Crystal & Space group & System & Functional & Remark & Result \\
\hline
Pd3Se (110) surface & No. 82 & thickness t = 14.3 Å & hybrid DFT (HSE06) & - & average DOS within approximately ±0.2 eV of the Fermi level 0.297 states/eV per atom \\
Ba6Mg2In & No. 69 & neutral Ba vacancy defect (Vac_Ba) (next to 9 Ba, 2 In and 2 Mg), relative to the pure elements, supercell of 27 atoms & hybrid DFT (HSE06) & doubtful: it includes the strain energy of another functional's geometry & formation energy 1.5 eV \\
PtAg3 & R-3m & (11-20) surface, 8.4 Å film & DFT (r2SCAN) & - & work function φ 4.2 eV \\
La3MnGaS7 & No. 173 & neutral La vacancy defect (Vac_La), 24-atom host supercell & DFT-PBEsol & not the ground state & net magnetic moment of the simulation cell (spin only) 5 μB; largest on-site spin moment 2.386 μB \\
In5AlAs3Sb3 & No. 6 & Cd at the In position (Cd_In) (site 4 of 5), 1 of 10 replaced & hybrid DFT (HSE06) & - & energy of substitution 0.9 eV \\
In5PAs4 & No. 139 & - & DFT-PBEsol & - & softest optical mode frequency at q = 0 (negative if unstable) 29.94 cm^-1 \\
MgGaAlS3Te & No. 1 & - & PET-OMat-S (machine-learned potential) & - & shear modulus (VRH average) 19.51 GPa; Hill-averaged Young's modulus 49.59 GPa; maximum phonon frequency at Γ (simulation cell) 416.5 cm^-1; ν_H 0.271; polycrystalline P-wave velocity 4.380 km/s; polycrystalline transverse sound velocity 2.457 km/s \\
ZrIr5 & No. 10 & - & MACE-MPA-0 (machine-learned potential) & - & shear modulus (VRH average) 166.4 GPa; Hill-averaged Young's modulus 422.0 GPa; ν_H 0.268; polycrystalline P-wave velocity 5.255 km/s; polycrystalline transverse sound velocity 2.958 km/s; Debye temperature from elastic constants 394.6 K \\
Ti5Mo3N4 & No. 25 & neutral N vacancy defect (Vac_N) (next to 5 Mo and 1 Ti), 24-atom host supercell & DFT-PBEsol & - & average DOS within approximately ±0.4 eV of the Fermi level 0.715 states/eV per atom \\
CoAl6Si2 & No. 189 & Ge at the Si position (Ge_Si), 25% Ge doping & optB86b-vdW & - & average DOS within approximately ±0.4 eV of the Fermi level 0.257 states/eV per atom \\
LiSr3TaO6 & No. 167 & - & DFT (r2SCAN) & - & lattice constant a 9.811 Å; c lattice constant 11.18 Å \\
MgMoO4 & No. 63 & neutral Mg vacancy defect (Vac_Mg), relative to the pure elements, supercell of 36 atoms & BEEF-vdW & doubtful: it includes the strain energy of another functional's geometry & formation energy 9.7 eV \\
monoclinic InNbO4 & - & P at the In position (P_In), 1 of 4 replaced & DFT-PBEsol & - & calculated widest DOS gap near the Fermi level E_F 1.588 eV; calculated energy gap between occupied and unoccupied states 1.588 eV \\
ZrTiNb2N4 & No. 156 & S at the N position (S_N) (next to 3 Nb and 3 Ti), 1 of 16 replaced & DFT (r2SCAN) & - & average DOS within approximately ±0.4 eV of the Fermi level 0.298 states/eV per atom \\
WSi3C4 & Cm & (010) surface, 7.7 Å film & DFT (r2SCAN) & - & work function φ 4.7 eV \\
Y5RhPd4 (110) surface & No. 123 & thickness t = 4.9 Å & DFT-PBEsol & - & work function φ 3.0 eV \\